| Crystal | System | Theory | Remark | Number of free holes contributed by each dopant atom |
|---|---|---|---|---|
| C-substituted AlP (F-43m, P-site dopant fraction 6.25%, dopant concentration 1.5×10²¹ cm⁻³) | neutral dopants in a periodic supercell, undoped r2SCAN lattice parameters, without SOC | TASK on r²SCAN geometries | not checked against measurements | 1 |